Computed values

Crystal & Space group & Case & Method & Remark & Result & lab value \\
\hline
Sc2YInAl2N6 & #1 & carbon dopant on a nitrogen site (C_N) (site 2 of 6), 16.7% C & GGA-PBE & doubtful: the moment doesn't fit the electron count, so bands are partly filled on this k-mesh & theoretical widest gap in the density of states around EF 1.563 eV; theoretical energy gap between occupied and unoccupied states 0.000 eV & - \\
Ni4Pt2GeSi5 & #6 & - & SevenNet-0 (machine-learned potential) & - & Voigt–Reuss–Hill shear modulus 20.90 GPa; VRH Young's modulus 59.94 GPa; highest phonon frequency at q = 0 for the cell used in the calculation 385.2 1/cm & - \\
ZrSeTe & #156 & sheet, 4 layers & PBE+D3(BJ) & - & average DOS within approximately ±0.2 eV of the Fermi level 0.254 states/eV per atom & - \\
Hg6Se5Te & #156 & neutral mercury-site vacancy (V_Hg) (site 3 of 6), 36-atom cell & PBE+D3(BJ) & doubtful & net spin magnetization integrated over the cell 0.192 μ_B; maximum local spin moment 0.032 μ_B & - \\
CoTiF6 & Fm-3m & neutral F vacancy, 32-atom cell, from the pure elements & GGA-PBEsol & not the ground state & energy of formation 4.13 eV & - \\
InGaO3 & #161 & cadmium dopant on an indium site (Cd_In), 1 in 8 & GGA-PBE & - & theoretical widest gap in the density of states around EF 1.531 eV; theoretical energy gap between occupied and unoccupied states 0.000 eV & undoped InGaO3 (β-Ga2O3 type, C2/m): band gap 3.3 eV (approximate) \\
GaAlP2 & P3m1 & neutral P vacancy (site 6 of 6), 36-atom cell, from the pure elements & vdW-DF-cx & doubtful: it includes the strain energy of another functional's geometry & energy of formation 3.04 eV & - \\
Si2CGe & #156 & (11-20) surface plane, 5.2 Å film & GGA-PBE & doubtful & average DOS within approximately ±0.2 eV of the Fermi level 0.151 states/eV per atom & - \\
HfO2 & #137 & fluorine dopant on an oxygen site (F_O), under -3% of biaxial strain in the (001) plane, 12.5% F & GGA-PBE & - & lattice parameter a 3.481 angstrom; ⟨dNN⟩ (dopant site, 2-fold coordination) 2.285 angstrom & - \\
SnGe2Si7C2 & #8 & - & GGA-PBEsol & - & formation energy 0.28 eV/atom & - \\
chalcopyrite CuGaTe2 & I-42d & (110) surface, 8.5 Å film & HSE03 & - & valence band maximum below the vacuum level 5.20 eV & - \\
HfSiO4 & #31 & (100) surface plane, 7.5 Å film & GGA-PBEsol & - & theoretical minimum direct energy gap 3.444 eV & - \\